Simulation summary

We ran HSE06 on neutral antisite Au on the Zn sublattice in tetragonal InZn2Au2 (I4/mmm) (calculated in a cell of 25 atoms) and found that its DOS within ~0.4 eV of EF is 0.288 states/eV per atom. When neutral antisite Rh on the Ti sublattice in tetragonal Rh5TiAs (P4/mmm) (calculated in a cell of 28 atoms) is calculated with vdW-DF3-opt2, the DOS within ~0.4 eV of EF is 0.885 states/eV per atom. We ran HSE06 on a neutral Al-on-Sc antisite (8-fold site) in Sc3Cu2Al (P4/mmm) (24-atom cell) and found that its DOS within ~0.4 eV of EF is 0.456 states/eV per atom. When an I-on-Br substitution in triclinic AuSe6Br2 (P-1) (sublattice concentration 1/6) is calculated with rVV10 (remark: doubtful: the average over energy may be far from the value at the Fermi level itself, and can even change the other way), the DOS within ~0.4 eV of EF is 0.339 states/eV per atom. When tetragonal Pt5LuAs (P4/mmm) is calculated with PBEsol, the DOS within ~0.4 eV of EF is 0.259 states/eV per atom. When a Mn-on-Fe substitution in L12 GaFe3 (Pm-3m) (sublattice concentration 1/24) is calculated with r2SCAN, the DOS within ~0.4 eV of EF is 0.489 states/eV per atom, the spin polarisation in the vicinity of the Fermi level is -51.29 %, the total spin magnetic moment of the cell is 58.77 μB and the maximum local spin moment is 3.048 μB. When a B-on-N substitution in hexagonal Co3N (P6322) (sublattice concentration 1/6) is calculated with r2SCAN+rVV10, the DOS within ~0.4 eV of EF is 0.903 states/eV per atom, the spin polarisation in the vicinity of the Fermi level is -65.76 %, the total spin magnetic moment of the cell is 24.71 μB and the maximum local spin moment is 1.496 μB. We ran HSE06 on a neutral S vacancy in tetragonal UAsS (I4/mmm) (calculated in a cell of 30 atoms) (remark: doubtful: the cells may be in different spin or electronic states, so their differences needn't come from the stated change) and found that its DOS within ~0.4 eV of EF is 0.343 states/eV per atom, its spin polarisation in the vicinity of the Fermi level is 43.51 %, its total spin magnetic moment of the cell is 25.88 μB and its maximum local spin moment is 2.413 μB.